Formula, Space group, System, Method, Remark, Result
IrGa2, Fm-3m, -, N12, without LO-TO splitting, maximum zone-center phonon frequency (no LO-TO splitting) 202 1/cm
Hf2O, P42/mnm, -, PBEsol, -, V/N 15.1 Å3/atom
GeSc2Se, R-3m, +1.12% shear strain between [0001] and [1-100], SevenNet-l3i5 (machine-learned potential), -, E_strain 0.294 meV per atom; τ 0.398 GPa
InN6Sc3Y2, P3m1, -, r2SCAN, without LO-TO splitting, maximum zone-center phonon frequency (no LO-TO splitting) 625 1/cm
Li2SnO3 (lithium stannate), Cmmm, +1.2% uniaxial strain along [100], PBEsol, -, E_strain 1.082 meV per atom; axial stress under uniaxial loading (tensile positive) 2.732 GPa
FrIrF6, R-3, -, HSE06, -, magnetization M 0.25 μ_B/atom
TaRhCoCu, F-43m, -, WC, -, V/N 13.2 Å3/atom
In2PtRhTi2, P-6m2, -, HSE06, -, bulk modulus 158 GPa